Calculated properties

We ran r²SCAN+rVV10 on the reaction O-H* + TiCl4 → O-TiCl3* + HCl (first ligand exchange) on hydroxylated m-ZrO₂(-111) with 2.3 terminal OH, 2.3 bridging OH and 2.3 H₂O per nm² (periodic cell with a 1.33 nm² cross section) (remark: not checked against measurements; other bonds change too) and found that its reaction energy from separated reactants to separated products is -1.36 eV, its reaction energy from isolated reactants to adsorbed products (before desorption) is -1.86 eV and its desorption energy of the gas-phase product is 0.50 eV. When the etch step H(g) → H (on the site's neighbour Si), with none of the surface's bonds parted (the first reaction of H• near the Si-Si back bond of (*Si)2SiH2; once the site has reacted with 1 H2) on hydrogen-passivated Si₀.₅Ge₀.₅(100)-2×1 surface with a single H bonded to every dimer atom (near the site: one Si that starts bonded to Si at 2.35, Si at 2.36, Si at 2.39 and Ge at 2.41 Å, 1.22 nm² cell) is calculated with HSE06-D3(BJ)//r²SCAN+rVV10 with a CCSD(T) cluster correction (remark: not checked against measurements; one random arrangement of the alloy), the reaction energy from separated reactants to product is -0.55 eV. We ran optB88-vdW//rev-vdW-DF2 on the reaction Ta(NH2)Cp(CO)2* → TaCp(NH)(CO)2* + H* on N-terminated ε-TaN(10-11) (remark: this method puts whole depositions too far uphill) and found that its reaction energy at infinite separation of the adsorbed species is -1.14 eV. When the ligand transfer Cl* + SiI(CH3)3 → I* + SiCl(CH3)3, which hands I to a top Hf atom (originally bonded to 4 O and 3 Cl) on chlorinated monoclinic HfO2(-111), with 9.2 Cl per nm² (1.31 nm² cell) is calculated with r²SCAN+rVV10 (remark: not checked against measurements; a far lower form of the product probably exists; includes the strain of a crowded layer), the reaction energy from the separated reactants to the separated products is 0.15 eV and the reaction energy from the separated reactants to the adsorbed products, before desorption is 1.68 eV. We ran r²SCAN+rVV10 on the reaction Ge-Ge + HCl → Ge-Cl + H-Ge of one molecule with one Ge-Ge bond in GeSe glass (arithmetic mean across 3 typical bonds) (remark: this method missed its lab check on reaction energies; a learned potential made the glass; many such bonds gave no path) and found that its energy of reaction from the separated gas molecule and glass, negative when energetically favored is 0.91 eV. When the reaction Rh(MeCp)* → Rh* + (MeCp)* on Rh(100) is calculated with rev-vdW-DF2 (remark: this method puts whole depositions too far uphill; a ligand is bound by another atom than usual; an adsorbate's ring lies on the surface, and has nearly left its metal), the reaction energy at infinite separation of the adsorbed species is -0.16 eV. When the reaction EtCpH* → (EtCp)* + H* on Ni/Si-terminated NiSi(111) precovered with 1.9 (EtCp) per nm² (1.54 nm² cell, EtCpH: 1-ethylcyclopentadiene) is calculated with optB88-vdW//rev-vdW-DF2 (remark: not checked against measurements), the reaction energy at infinite separation of the adsorbed species is -0.66 eV. When the etch step (*Si)GeF3 → *SiF + GeF2(g) (GeF2 leaving; once the site has reacted with 2 F2; Ge in place of the reacting Si atom) on Si(100)-(2×1) surface with every surface dimer terminated by one F per atom (lateral cell area of 1.18 nm²) is calculated with ωB97M-V//r²SCAN+rVV10 (remark: r2SCAN+rVV10 missed its lab check on desorption), the ΔEr for forming the separated products is 0.37 eV. When SiH₃SiH* → SiH₃* + SiH* on Co/Si-terminated CoSi₂(110) is calculated with RPBE//rev-vdW-DF2 (remark: not checked against measurements), the reaction energy at infinite separation of the adsorbed species is -0.29 eV. When bond scission SiH₂Cl₂* → SiH₂Cl* + Cl* on Ru/Si-terminated CsCl-structure RuSi(110) bearing 2.1 coadsorbed trimethylenemethane per nm² (0.97 nm² cell, tmm: trimethylenemethane) is calculated with optB88-vdW//rev-vdW-DF2 (remark: not checked against measurements; the surface itself rearranges; the layer rearranges into a higher form than its reference, and a lower one may exist; an adsorbed state may be short-lived; it may split as it lands), the reaction energy at infinite separation of the adsorbed species is -0.48 eV. When the step in which adsorbed NH₃ and adsorbed O react to give adsorbed NH₂ and adsorbed OH on Ir(100) is calculated with rev-vdW-DF2 (remark: not checked against measurements), the reaction energy at infinite separation of the adsorbed species is -0.37 eV. We ran rev-vdW-DF2 on the reaction Al(CH3CH(CH2)CH3)(CH3O)* → Al(CH3CH(CH2)CH3)* + CH3O* on Al-terminated D023-ZrAl3(110) (remark: this method puts whole depositions too far uphill) and found that its reaction energy at infinite separation of the adsorbed species is 0.20 eV. When the reaction Zn-O + HCl → Zn-Cl + H-O of one molecule with one Zn-O bond in InGaZnO₄ glass (attack on Zn in one ZnO4 unit, breaking a representative 1.98 Å bond to O with 3 Zn and 1 In neighbors at 86°, 109° and 114° to that bond) is calculated with PBE0-D3(BJ) on r²SCAN+rVV10 geometries (remark: the same calculation in r2SCAN+rVV10 missed its lab check on reaction energies; a learned potential made the glass; other bonds change too; the search is unsure in glasses with a metal; the molecule falls apart with no barrier; the attacked bond doesn't fully break; includes a lasting rearrangement of the glass), the energy of reaction from the separated gas molecule and glass, negative when energetically favored is 0.62 eV. We ran rev-vdW-DF2 on the reaction Ni(tmeda)Cl* + AlH(CH3)2Cl* → NiH(tmeda)Cl* + Al(CH3)2Cl* on Al-terminated Ni2Al3(10-11) (tmeda: tetramethylethylenediamine) (remark: this method puts whole depositions too far uphill) and found that its reaction energy at infinite separation of the adsorbed species is -0.03 eV. When the etch step *OH + *OH → *O + H2O(g) (H2O forming from OH and a neighbouring OH; once the site has reacted with 2 HCl) on pristine (110) facet of rutile-phase GeO₂ (periodic slab with a lateral area of 1.07 nm²) is calculated with rev-vdW-DF2//r²SCAN+rVV10 (remark: not checked against measurements; other bonds change too; sensitive to the slab's thickness; the initial surface may have a lower form), the reaction energy (to the separated products, at the best site found) is 2.04 eV. We ran r²SCAN+rVV10//rev-vdW-DF2 on *ScI₂ + *H → *ScI + *HI on ScSi(010) (Sc/Si-terminated, cell axes c < a < b) (remark: this method puts whole depositions too far uphill) and found that its reaction energy at infinite separation of the adsorbed species is 3.30 eV. We ran rev-vdW-DF2 on the reaction of adsorbed Hf(NH)Br₄ to give adsorbed Hf(HBr)NBr₃ on a slab of HfN(100) terminated by Hf/N (remark: this method puts whole depositions too far uphill) and found that its reaction energy at infinite separation of the adsorbed species is 2.23 eV. We ran r²SCAN+rVV10 on the reaction Ti(NMe2)3* → Ti(NMe2)2* + NMe2* (further dissociation; following Ti(NMe2)4 → Ti(NMe2)3* + NMe2*; the grafted Ti is bonded to three Ta of the surface) on clean Ta(110) (1.23 nm² slab cell) (remark: not checked against measurements; a structure isn't fully relaxed; the starting surface has a lower form) and found that its reaction energy ΔE is 0.61 eV. We ran PBE0-D3(BJ) on r²SCAN+rVV10 geometries on the reaction Si-O + HCl → Si-Cl + H-O of one molecule with one Si-O bond in HfSiO₄ glass (reaction at Si in 4-fold O coordination, cleaving a representative 1.65 Å bond to O that is linked to 1 Si and 2 Hf at 125° and 137° to the cleaved bond) (remark: the same calculation in r2SCAN+rVV10 missed its lab check on reaction energies; a learned potential made the glass; other bonds change too; the search is unsure in glasses with a metal) and found that its energy of reaction from the separated gas molecule and glass, negative when energetically favored is 0.96 eV. When the reaction O-H* + O-Ti(C5Me5)(OMe)2* → (O)2Ti(C5Me5)(OMe)* + MeOH (later ligand exchange; following O-H* + Ti(C5Me5)(OMe)3 → O-Ti(C5Me5)(OMe)2* + MeOH; the grafted Ti is bonded to one O of the surface) on amorphous SiO2 with 4.1 OH per nm² (1.45 nm² cell) is calculated with HSE06-D3(BJ)//r²SCAN+rVV10 (remark: not checked against measurements; one patch of a glass that a learned potential made), the reaction energy, separated-product limit, at the best site found is 0.96 eV. When Ti(CH₃)Cl₃* + AlCl₂* -> Ti(CH₃)Cl₂* + AlCl₃* on Al-terminated Al₃Ti (110) is calculated with optB88-vdW//rev-vdW-DF2 (remark: this method puts whole depositions too far uphill), the reaction energy at infinite separation of the adsorbed species is 0.17 eV. When HI* dissociation to H* + I* on Si-precovered (9.8 nm⁻²) Si-terminated NbSi₂(10-12) (simulation cell of 1.53 nm² in the surface plane) is calculated with optB88-vdW//rev-vdW-DF2 (remark: not checked against measurements; an adsorbed state may be short-lived), the reaction energy at infinite separation of the adsorbed species is -1.63 eV. We ran optB88-vdW//rev-vdW-DF2 on the reaction Hf(MeCp)2* + H* → Hf(MeCp)* + MeCpH* on Si-terminated HfSi(210) (axes b < c < a) (MeCpH: 1-methylcyclopentadiene) (remark: this method puts whole depositions too far uphill) and found that its reaction energy at infinite separation of the adsorbed species is 0.49 eV. We ran RPBE//rev-vdW-DF2 on the reaction AlH3I* + Cu* → AlH2I* + CuH* on Al/Cu-terminated η2-CuAl(001) (axes b < c < a) (remark: this method puts whole depositions too far uphill) and found that its reaction energy at infinite separation of the adsorbed species is -0.33 eV. We ran rev-vdW-DF2//r²SCAN+rVV10 on the etch step *Ru + *OH + HBr(g) → *Ru-Br + H2O(g) (HBr turning OH into H2O; once the site has reacted with 1 HBr) on RuO₂(110) at zero adsorbate coverage (lateral cell area of 1.18 nm²) (remark: not checked against measurements; its electronic state is in doubt; r2SCAN+rVV10's magnetism here may be an artefact) and found that its reaction energy from the separated reactants to the separated products is 0.53 eV, its overall reaction energy at the most favorable site found, separated reactants to separated products is -0.37 eV and its reaction energy from the separated reactants to the adsorbed products, before desorption is -1.62 eV. We ran rev-vdW-DF2 on the reaction TiCpCl3* + H* → TiCpCl2* + HCl* on Si-terminated TiSi(210) (axes b < c < a) (remark: this method puts whole depositions too far uphill) and found that its reaction energy at infinite separation of the adsorbed species is 0.72 eV. We ran r²SCAN+rVV10 on the etch step *RuCl2 + *Cl → RuCl3(g) (the Ru is an adatom, and takes Cl from the terrace) on RuAl(110) with 1.0 Cl per nm² on its terrace (1.00 nm² cell) (remark: not checked against measurements; r2SCAN+rVV10's magnetism here may be an artefact; the open-shell product is less sure) and found that its ΔEr for forming the separated products is 5.43 eV and its product desorption energy, starting from its lowest-energy adsorption mode found is 5.00 eV. We ran optB88-vdW//rev-vdW-DF2 on CH₃OH(ads) → CH₂OH(ads) + H(ads) on Ru(0001) at a CO precoverage of 9.8 nm⁻² (simulation cell of 1.02 nm² in the surface plane) (remark: not checked against measurements) and found that its reaction energy at infinite separation of the adsorbed species is 0.34 eV. We ran r²SCAN+rVV10 on the etch step (*N)(*O)2Si(NH2) + HF(g) + NH3(g) → (*N)(*O)SiF(NH2) + *OH + NH3(g) (HF breaking the Si-O back bond, with NH3 as the proton's relay) on amorphous Si₂N₂O surface bearing 1.7 NH₂ groups, 3.4 OH groups and 3.4 NH groups per square nanometer (at the Si atom initially bonded to two O (1.63, 1.64 Å) and two N (1.71, 1.72 Å), 1.63 Å bond cleaved, 1.18 nm² surface cell) (remark: not checked against measurements; its edge-sharing tetrahedra may be unusually reactive; one patch of a glass that a learned potential made; one site of one small amorphous model; the surface is metastable, as it has a lower form) and found that its reaction energy from separated reactants to separated products is -0.36 eV and its reaction energy from separated reactants to adsorbed products is -1.24 eV. When the reaction CH3* + H* → CH4(g) (recombinative desorption) at the two atoms of one dimer (Ge-CH3 and Sn-H) on otherwise clean Ge(001)-2×1 (2.56 nm² cell) is calculated with RPBE//r²SCAN+rVV10 (remark: not checked against measurements; the surface rearranged as it relaxed), the ΔE to the non-interacting products (reaction energy) is -0.18 eV, the surface reaction energy excluding product desorption is -0.07 eV and the desorption energy of the gaseous product is -0.11 eV. We ran r²SCAN on r²SCAN+rVV10 geometries on the reaction Sn-O + NH3 → Sn-NH2 + H-O of one molecule with one Sn-O bond in ZnSnO₃ glass (lowest identified by screening such bonds) (remark: the same calculation in r2SCAN+rVV10 missed its lab check on reaction energies; a learned potential made the glass; the search is unsure in glasses with a metal; may be too high, as the bonds picked for it gave no value; the attacked bond doesn't fully break; includes a lasting rearrangement of the glass) and found that its energy of reaction from the separated gas molecule and glass, negative when energetically favored is 0.70 eV. When the reaction Si-Si + CH3OH → Si-OCH3 + H-Si of one molecule with one Si-Si bond in hydrogenated amorphous silicon carbide (SiC:H) with 42% H (modelled as Si40C44H60) (lowest found in a search over such bonds) is calculated with r²SCAN+rVV10 (remark: this method missed its lab check on reaction energies; the glass is a bond-switching model), the energy of reaction from the separated gas molecule and glass, negative when energetically favored is -0.40 eV.